Simulation summary

With r2SCAN meta-GGA, we obtain for a neutral missing cobalt atom (VCo) in tetragonal TaCo2Al5 (I4/mmm, no. 139) (cell size N_atoms = 40) an average nearest-neighbor outward relaxation at the defect site of -0.014 Å and a greatest distance moved by any host atom of 0.084 Å.
Calculations on antimony substituting for tellurium (SbTe) in tetragonal MnZn3Te4 (P-42m, no. 111) (1 of 16 replaced) with r2SCAN meta-GGA yield a largest atomic spin magnetic moment of 4.295 μB.
Calculations on Ti2GeSi3 (Pmm2) with optPBE-vdW (remark: doubtful: it includes the strain energy of another functional's geometry) yield a ΔH_f of -0.24 eV per atom.
With r2SCAN meta-GGA, we obtain for a neutral arsenic antisite on the indium site (AsIn) (site 3 of 4) in monoclinic In4Al2N5As (Cm, no. 8) (cell size N_atoms = 36) an average nearest-neighbor outward relaxation at the defect site of 0.127 Å and a greatest distance moved by any host atom of 0.513 Å.